Computed values

Neutral V<sub>Nb</sub> (site 2 of 2) in Nb<sub>3</sub>TaHf<sub>2</sub>C<sub>6</sub> (P-3m1, trigonal) (vs. pure elements, 48 atoms/cell) was studied in vdW-DF3-opt2 (remark: doubtful: it includes the strain energy of another functional's geometry), where its formation energy E<sub>f</sub> equals 5.2 eV.